Computed values

compound, space group, case, theory, remark, formation energy [eV]
V3Cr3Mn2, Pmmm, "neutral v_V (site 2 of 3), 32-atom supercell, elemental reference states", HSE06, doubtful: it includes the strain energy of another functional's geometry, 5.25
Zr2PdSb3, P-4m2, "neutral V_Pd, 24-atom supercell, elemental reference states", PBEsol, -, 1.21
HfTiW14, Cmmm, "neutral W vacancy (site 5 of 6), 32-atom cell, from the pure elements", HSE06, doubtful: it includes the strain energy of another functional's geometry, 5.30
TaMo2Si6, C222, "neutral Ta vacancy, 36-atom cell, from the pure elements", vdW-DF3-opt2, doubtful: it includes the strain energy of another functional's geometry, 2.91
Pd6AgSb, P4/mmm, "neutral V_Ag, 32-atom supercell, elemental reference states", HSE06, doubtful: it includes the strain energy of another functional's geometry, 1.65
W3MoO8, Cm, "neutral V_O (site 4 of 8), 36-atom supercell, elemental reference states", HSE06, doubtful: it includes the strain energy of another functional's geometry, 4.87
WCl4, C2/m, "neutral Cl_i, 40-atom cell, Cl-rich growth conditions", MS-B86bl, doubtful: it includes the strain energy of another functional's geometry, 1.91
K2NaTiOF5, I4mm, "neutral Na_K, 30-atom supercell, elemental reference states", r2SCAN, -, 0.77
PbReF6, R-3, "neutral F interstitial, 32-atom cell, from the pure elements", BEEF-vdW, doubtful: it includes the strain energy of another functional's geometry, -1.97
Ca3InNSb2, Immm, "neutral V_In, 35-atom supercell, elemental reference states", HSE06, doubtful: it includes the strain energy of another functional's geometry, 2.52
LaNiO6At, P312, "neutral La interstitial, 27-atom cell, from the pure elements", HSE06, doubtful: it includes the strain energy of another functional's geometry, -6.32
Y2CS, R-3m, "neutral S_i, 28-atom supercell, elemental reference states", LDA, doubtful: it includes the strain energy of another functional's geometry, 0.29
Y4PdS2, Cmcm, "neutral C_i, 28-atom supercell, elemental reference states", MACE-MPA-0 (machine-learned potential), -, 0.13
Ge7SSe2Te4, Cm, "neutral Ge vacancy (site 4 of 7), 42-atom cell, from the pure elements", r2SCAN+SOC, doubtful: it includes the strain energy of another functional's geometry, 0.07
Ga3Al3P4As2, P-4m2, "neutral Cu_i, 24-atom supercell, elemental reference states", r2SCAN+D4, -, 2.12
Ta3In2Se6, C2, "neutral V_In, 33-atom supercell, elemental reference states", PBEsol, -, 0.06